Simulation summary

triclinic RbPO₃ in P1, triclinic by an optimally tuned hybrid (PBE-based) => tuned share of exact exchange at short range 38.1 %, spread of the Wannier function that it's tuned on 1.10 Å²